formula & space group & functional & result \\
\hline
ScFe$_{3}$B$_{4}$ & No. 63 & r²SCAN & nearest-neighbour spacing d(B–B) 1.91 Å; closest Fe–B contact distance 2.05 Å; closest Sc–B contact distance 2.47 Å \\
Ni2ZrTe3 & C2/m & r²SCAN & Fermi-level density of states 0.53 per eV per atom \\
BaSrGaGe & No. 38 & r²SCAN & dip position in the reflection spectrum 450 nm; reflectance at the dip minimum 40 % \\
Au$_{7}$InAl$_{2}$ & No. 139 & r²SCAN & L* value 90; CIE a* 2; CIE b* 2; C* 3 \\
CsIr(SO$_{4}$)$_{2}$ & No. 12 & r²SCAN & VB1–VB2 splitting 0.29 eV \\
Y$_{2}$B$_{3}$C & No. 25 & r²SCAN & E$_{form}$ -0.52 eV per atom \\
LaAg$_{2}$GeSi & No. 107 & r²SCAN & interband ε$_{2}$ at 0.5 eV 5.0; interband ε$_{2}$ at 0.75 eV 34; interband ε$_{2}$ at 1 eV 35; interband ε$_{2}$ at 1.25 eV 23; interband ε$_{2}$ at 1.5 eV 16; interband ε$_{2}$ at 2 eV 14 \\
V$_{3}$AsN & No. 63 & r²SCAN & maximum sphere-projected spin moment 0.93 μB \\